* Cd₂Se₄Sn [I4̄, No. 82]: HSE06 direction-averaged hole mass mh (harmonic mean) 0.358 m₀